{"formula": "HfNi2Si2", "sg": "P4/nmm", "xc": "HISS", "remark": "doubtful: it relaxed to a cell whose proportions differ from the given one's by over 8%", "density of states within about 0.4 eV of the Fermi level [states/eV per atom]": 0.276}
{"formula": "monoclinic ordered Cd0.25Hg0.25Zn0.5Te", "sg": "Pm", "xc": "GAM", "bulk modulus [GPa]": 30}
{"formula": "orthorhombic Pd4SiP", "sg": "Fddd", "xc": "r2SCAN", "density of states within about 0.4 eV of the Fermi level [states/eV per atom]": 0.534}
{"formula": "tetragonal ordered Ta0.5Nb0.5Ru2Rh", "sg": "P4/mmm", "case": "Ti_Nb, sublattice concentration 1/4", "xc": "r2SCAN", "density of states within about 0.4 eV of the Fermi level [states/eV per atom]": 0.938}
{"formula": "hexagonal ZrTa2", "sg": "P63/mmc", "xc": "PBEsol", "bulk modulus [GPa]": 165}
{"formula": "BaCaAsF", "case": "(101) film, about 8 Å thick (on the ordered crystal's own axes)", "xc": "PBEsol", "lattice constant a [Å]": 4.715, "lattice constant b [Å]": 10.50, "mean distance to the nearest neighbour [Å]": 2.712, "height between the outermost atoms [Å]": 7.850}
{"formula": "Ca4SnP", "sg": "P4/mmm", "case": "(101) surface, 16.4 Å film", "xc": "r²SCAN+SOC", "remark": "doubtful: it includes the strain energy of another functional's geometry", "surface energy [J/m2]": 0.53}
{"formula": "hexagonal TiNiSi", "sg": "P-62m", "case": "(10-10) face, t_film = 10.5 Å", "xc": "r2SCAN", "theoretical band gap [eV]": 0.00}